At the r²SCAN+rVV10 level, initially bare rutile TiO2(110), after replacing 5.2 O per nm² by S (surface unit cell of 1.15 nm²) (remark: sensitive to the slab's thickness) shows a broken back-bond count per simulation cell of 0.